Calculated properties

## cubic RbBiO$_3$ (space group Pn$\bar{3}$)
r²SCAN results
E$_f$: -1.26 eV/atom